orthorhombic Cu₃Hf₈Y₂Ca₃SrTe₆ [Cmmm, No. 65] was studied in DFT (r2SCAN), where its formation energy equals -1.0 eV per atom.
Within DFT (r2SCAN), tetragonal Rh₂ScSb [I4/mmm, No. 139] is found to have a net magnetization of 0.0 Bohr magnetons per atom.
Within hybrid DFT (HSE06), triclinic Nb₄KrF₂₂ [P1̄, No. 2] is found to have a theoretical band gap of 5.5 eV.
monoclinic ReLiO₄ [C2/m, No. 12] was studied in hybrid DFT (HSE06), where its theoretical Eg^dir equals 5.49 eV.
Within DFT (r2SCAN), SiC [I-43d] is found to have an energy separation to the next conduction band at the CBM of 4.02 eV, a minimum splitting between the top two valence bands near the VBM of 0.00 eV, a lowest hole effective mass in any crystal direction of 0.71 m_e, a highest hole effective mass in any crystal direction of 0.71 m_e, an abs(Ev↑ − Ev↓) of 0.00 eV and a vertical energy spacing from the valence band edge to the next band below of 0.00 eV. Experimentally, SiC (4H, P63mc) has a hole mass of 1 m_e (density-of-states).
Within DFT (r2SCAN), orthorhombic SnCuNaTeSe [Pnma, No. 62] is found to have a volume of 26 Å³/atom.
NaCaHO [P4/nmm] was studied in hybrid DFT (HSE06), where its theoretical band gap equals 5.3 eV.
Within DFT (r2SCAN), a (001)-oriented surface of orthorhombic GaRhYbGe [Pnma, No. 62] is found to have an adsorption energy of the undissociated H₂ molecule with the r²SCAN meta-GGA of -0.16 eV.